Calculated properties

DFT (PBEsol) run on Zn3Cd2S2Te3 (space group Cm) finished: cell volume per atom = 26 A^3/atom
PET-MAD-S 1.6 (machine-learned potential) run on GeZr2 (space group P4/nmm) finished: c44 = 48.64 GPa, Hill-averaged Poisson ratio = 0.334
WC run on B1 ScSe, +2% biaxial strain in (001), no Poisson relaxation finished: average DOS within approximately ±0.2 eV of the Fermi level = 0.674 states/eV per atom, Fermi velocity averaged over the Fermi surface = 6.026 10⁵ m/s
hybrid DFT (HSE06) run on ordered CaSe0.8Te0.2 (space group I4/m), -3% biaxial strain in (001), no Poisson relaxation finished: calculated bandgap energy = 2.6 eV
hybrid DFT (HSE06) run on C4Si3Ti (space group Amm2), biaxially strained by -1% in the (001) plane finished: calculated minimum direct energy gap = 2.545 eV
DFT (r2SCAN) run on ordered V2Si0.5Sn0.5C (space group P-6m2) finished: min. optical phonon freq. at Γ (imag. as negative) = 92.82 cm⁻¹
r2SCAN-L run on BeZnS2 (space group R3m), -1.6% biaxial strain in the (0001) plane finished: cell volume per atom = 17 A^3/atom
MS1 run on N2W (space group Fd-3m), biaxially strained by +1.2% in the (001) plane finished: elastic strain energy = 2.269 meV/atom, mean in-plane stress (negative in compression) = 1.252 GPa
DFT (r2SCAN) run on ordered In0.5Ga0.5F3 (space group R-3) finished: unit cell dimension a = 5.103 angstrom, c = 13.82 angstrom, D_calc = 4.773 g/cm³, average nearest-neighbor distance = 1.913 angstrom
DFT (r2SCAN) run on Ba3SrBr4I4 (space group I4mm) finished: D_calc = 4.819 g/cm³, average nearest-neighbor distance = 3.303 angstrom, unit cell dimension a = 7.263 angstrom, c = 17.33 angstrom, mean interatomic distance between barium and its 9 nearest neighbouring atoms = 3.542 angstrom, mean interatomic distance between strontium and its 9 nearest neighbouring atoms = 3.498 angstrom
DFT (PBEsol) run on SrCuO2 (space group Cmcm), -2% biaxial strain in the (010) plane finished: cell volume per atom = 14 A^3/atom
hybrid DFT (HSE06) run on ordered Mg1.5Zn0.5GeO4 (space group P-3m1) (remark: doubtful: it includes the strain energy of another functional's geometry) finished: E_form = -2.2 eV atom⁻¹